DFT results

Crystal; Symmetry; Method; Electron band mass [m0]
RaAl₂Si₂O₈; P3̄, no. 147; r2SCAN; 0.48